Within transition-state theory on HSE06-D3(BJ)//r²SCAN+rVV10 with a ωB97M-V cluster correction, the reaction O-Ta(NMe2)4* + H2S → O-Ta(NMe2)3(SH)* + HNMe2 (co-reactant's ligand exchange; following O-H* + Ta(NMe2)5 → O-Ta(NMe2)4* + HNMe2; the grafted Ta is bonded to one O of the surface) on α-cristobalite SiO2(101) slab with 4.9 single Si–OH groups per square nanometer of surface (A_cell = 1.63 nm²) (remark: r2SCAN+rVV10 missed its lab check on barriers; a lower path may exist) is found to have a log10 of the rate of crossing the barrier in s⁻¹ (from the gas at 1 Torr, per free site, 100 °C) of 4.1, a log10 of the rate of crossing the barrier in s⁻¹ (from the gas at 1 Torr, per free site, 200 °C) of 3.7, a log10 of the rate of crossing the barrier in s⁻¹ (from the gas at 1 Torr, per free site, 300 °C) of 3.4, a log10 of the rate of crossing the barrier in s⁻¹ (from the gas at 1 Torr, per free site, 400 °C) of 3.2, a log10 of the rate constant of crossing the barrier in s⁻¹ (from the adsorbed state, 100 °C) of 8.4 and a log10 of the rate constant of crossing the barrier in s⁻¹ (from the adsorbed state, 200 °C) of 9.1.